Within PET-MAD-S 1.6 (machine-learned potential), In₃Sc₄N₇ (R-3m) (R-3m atomic arrangement with 43% mixed pairs) is found to have an energy per atom referenced to the R-3m-ordered phase with 29% unlike pairs of 0.616 meV/atom.
Within r2SCAN0, Al₃Sc₄N₇ (R3m) (remark: doubtful: it includes the strain energy of another functional's geometry) is found to have an energy per atom referenced to the R-3m-ordered phase with 29% unlike pairs of 0.520 meV/atom.
Within PET-OMat-S (machine-learned potential), Pb₇S₄Se₃ (R-3m) (R-3m atomic arrangement with 43% mixed pairs) is found to have an energy per atom referenced to the R-3m-ordered phase with 29% unlike pairs of 0.308 meV/atom.